Crystal & System & Method & Remark & Solute contribution to the specific grain boundary resistance [fΩ m²] & Sharvin-corrected specific resistance [fΩ m²] & Mean reflection coefficient for electrons [%] & Specific Landauer conductance (per unit area) [×10¹⁵ S/m²] \\
\hline
chlorine at the Σ5 [001](310) symmetrical tilt grain boundary in fcc copper & replacing Cu, 4.95 solute atoms per nm² & r2SCAN + Landauer transport & this method missed its lab check on pure metals' clean boundaries; the solute changed the boundary's structure & 0.733 & 0.886 & 50.3 & 0.5683 \\
Co impurity at the hcp Ru (10-12)[1-210] symmetric tilt GB & replacing Ru, 5.84 solute atoms per nm² & PBEsol + Landauer transport & the same calculation in r2SCAN missed its lab check on pure metals' clean boundaries; what a magnetic solute adds depends strongly on the functional; the functionals differ on the solute's moment; may not be converged & -0.065 & 0.479 & 45.3 & 0.9472 \\
Ta-decorated Σ9 (221)[1-10] symmetric tilt grain boundary in bcc Mo & replacing Mo, 1.12 solute atoms per nm² & LAK + Landauer transport & the same calculation in r2SCAN missed its lab check on pure metals' clean boundaries; may not be converged & -0.092 & 0.852 & 49.5 & 0.5812 \\